- KBa2O6At (#148): LAK (remark: doubtful: it includes the strain energy of another functional's geometry) formation energy per atom -1.93 eV/atom
- VRh (#221): BLYP formation energy per atom -0.25 eV/atom
- Nb3Sn2S5Se5 (P3m1): r²SCAN+D3(BJ) formation energy per atom -0.82 eV/atom
- ZrNi2In (P63/mmc): HSE06 hybrid DFT formation energy per atom -0.43 eV/atom
- AgBiSe (#62): optB86b-vdW (remark: doubtful: it includes the strain energy of another functional's geometry) formation energy per atom -0.02 eV/atom
- NaPt2Te3 (#166): HSE06 hybrid DFT formation energy per atom -0.67 eV/atom
- HfNi2Si2 (#139): revTPSS (remark: doubtful: it includes the strain energy of another functional's geometry) formation energy per atom -0.84 eV/atom
- SrPd7 (Fm-3m): r²SCAN+D3(BJ)-ATM+SOC formation energy per atom -0.18 eV/atom
- TaW2Ti2 (#139): BEEF-vdW formation energy per atom 0.02 eV/atom
- ordered RbNaSe0.5Te0.5 (#99): MS-PBEl formation energy per atom -1.09 eV/atom
- TiNb2AlC3 (R3m): r2SCAN meta-GGA formation energy per atom -0.44 eV/atom
- Pt3S4O2 (#146): SevenNet-0+D3(BJ) (machine-learned potential) formation energy per atom -0.29 eV/atom
- Ge3Si (P-3m1): r2SCAN meta-GGA formation energy per atom 0.02 eV/atom
- SrAu4Ag (#216): DFT (PBEsol) formation energy per atom -0.39 eV/atom
- HgGa4P4Te (#160): DFT (PBEsol) formation energy per atom -0.27 eV/atom
- In2AlPAs2 (#156): PET-MAD-S 1.6 (machine-learned potential) formation energy per atom -0.44 eV/atom
- Ca2AgSn (#123): BLYP (remark: doubtful: it includes the strain energy of another functional's geometry) formation energy per atom -0.54 eV/atom
- ZrNbCN (#123): HSE06 hybrid DFT (remark: doubtful: it includes the strain energy of another functional's geometry) formation energy per atom -1.24 eV/atom
- Pd5Ge7 (I4mm): SG4 formation energy per atom -0.35 eV/atom
- Na2TlBiI6 (#146): r2SCAN meta-GGA formation energy per atom -1.08 eV/atom
- Mg2ScAg (#99): r²SCAN+SOC formation energy per atom -0.14 eV/atom
- PbGe9Si2 (#156): DFT (PBEsol) formation energy per atom 0.11 eV/atom
- ordered HgS0.5Se0.25Te0.25 (#160): HSE06 hybrid DFT formation energy per atom -0.24 eV/atom
- Ba2Ga2O5 (#12): r²SCAN+D3(BJ)-ATM formation energy per atom -2.49 eV/atom
- AgAlTe2 (#115): DFT (PBEsol) formation energy per atom -0.27 eV/atom
- In3Ga2P2Bi3 (C2): r²SCAN+D3(BJ)+SOC formation energy per atom -0.13 eV/atom
- La2HfZrO7 (Cm): r2SCAN meta-GGA formation energy per atom -3.66 eV/atom
- VRe (#221): rSCAN formation energy per atom -0.41 eV/atom
- Ca2PdNiZn (#44): HSE06 hybrid DFT formation energy per atom -0.48 eV/atom
- Zn6SeSTe4 (I222): rVV10 (remark: doubtful: it includes the strain energy of another functional's geometry) formation energy per atom -0.37 eV/atom
- L21 HfPd2Sn: TPSS formation energy per atom -0.74 eV/atom
- Ti2TaRe3 (P3m1): MACE-MPA-0 (machine-learned potential) formation energy per atom -0.31 eV/atom